| Compound | Symmetry | System | Theory | Remark | Substitution energy E_sub [eV] |
|---|---|---|---|---|---|
| ZnTe | F-43m | Mn substituting for Zn, 1 in 16 | r²SCAN+rVV10 | - | 0.0 |
| tetragonal SrHfO3 | #140 | In_Hf, substitution level 1/6 | HSE06 | doubtful: it includes the strain energy of another functional's geometry | 9.3 |
| Ag2In | P-62m | Al substituting for In (site 1 of 2), 1 in 9 | PET-OMAD-S (machine-learned potential) | - | -0.2 |
| monoclinic Nb5Ru | #12 | Sc_Nb (site 1 of 3), substitution level 1/20 | HSE06 | doubtful: it includes the strain energy of another functional's geometry | 0.2 |
| rock-salt PuS | - | Se_S, substitution level 1/16 | PBEsol | - | 0.7 |
| Y3GaS6 | Cmc21 | Sn substituting for Ga, 1 in 4 | PET-OMat-S+D3(BJ) (machine-learned potential) | - | 1.3 |
| tetragonal AlP | #136 | S_P, substitution level 1/32 | r²SCAN | doubtful | 0.4 |
| rhombohedral Y2Rh3Cu | #166 | Ni_Cu, substitution level 1/4 | optB88-vdW | doubtful: it includes the strain energy of another functional's geometry | -0.3 |
| triclinic MgLa4N | #2 | O_N, substitution level 1/6 | r²SCAN | - | -2.8 |
| orthorhombic MgB4 | #62 | Be_Mg, substitution level 1/8 | r²SCAN | - | 1.6 |
| rhombohedral Zr2InC | #166 | Ag_In, substitution level 1/7 | HSE06 | - | 1.1 |
| InP | - | Ru_In, substitution level 1/16 | LDA | doubtful: it includes the strain energy of another functional's geometry | 1.6 |
| trigonal Sc9Ga3O2 | #164 | Zn_Ga (site 2 of 2), substitution level 1/6 | N12 | doubtful: it includes the strain energy of another functional's geometry | 0.9 |
| hexagonal Ag2Sn | #189 | Cd_Ag (13-fold site), substitution level 1/18 | SevenNet-l3i5 (machine-learned potential) | - | 0.1 |
| monoclinic Sr3Au4Al2 | #12 | Pt_Au (3-fold site), substitution level 1/12 | AM05 | doubtful: it includes the strain energy of another functional's geometry | -0.5 |
| hexagonal LaCo4B | #191 | Sr_La (20-fold site), substitution level 1/6 | r²SCAN+rVV10 | doubtful: it includes the strain energy of another functional's geometry | 0.8 |